Calculated properties

When GdAgHg4Cd6Te6Se6 (P1) is calculated with r2SCAN+rVV10 (remark: the magnetic order is undecided), the largest atom-resolved magnetic moment is 7.02 μ_B, the saturation magnetization is 0.11 T and the energy of the lowest non-ferromagnetic order relative to the ferromagnetic state is 0.0 meV per magnetic atom. We ran HSEsol on Mg13ZnGe14Sb27P (P1) and found that its E_form is -0.10 eV/atom. When Ba2Ta4Nb3O8S2 (I4/mmm) is calculated with r2SCAN, the elastic shear modulus is 84 GPa and the Young's modulus E is 209 GPa. When Li12Cu10Te11 (C2) is calculated with r2SCAN, the electronic dielectric permittivity εel (r2SCAN meta-GGA) is 9.08.